Calculated properties

DFT-HSE06 predicts that TiMoHfC3 in P3m1 has a computed band gap Eg of 0.00 eV.

SCAN predicts that V3Ag in Cmmm (on the lattice of V3Zn) has a computed band gap Eg of 0.00 eV.

DFT-HSE06 gives K2HfBr6 in C2/m a computed band gap Eg of 4.42 eV.

DFT-HSE06 gives CuInSn in P42/mmc a computed band gap Eg of 0.00 eV.

HSE12s gives ordered HfS1.5Te0.5 in P3m1 a computed band gap Eg of 0.00 eV.

PBE0-1/3 gives PbSnSSe in R3m (+1.6% biaxial strain in the (0001) plane) (remark: doubtful: the cells may differ in a second way, such as a distortion that only some of them made, so their differences needn't come from the stated change) a computed band gap Eg of 1.37 eV.

HISS predicts that Pd3MgO6 in Cmmm has a computed band gap Eg of 1.86 eV.

DFT-r2SCAN gives Ru2Al3 in I4/mmm (+2% uniaxial strain along [100], other dimensions held) a computed band gap Eg of 0.00 eV.